DFT results

ZnHgSSe in R3m, -0.5% biaxial strain parallel to (0001) by r2SCAN meta-GGA → perpendicular strain ε⊥ along the (0001) normal 0.382 %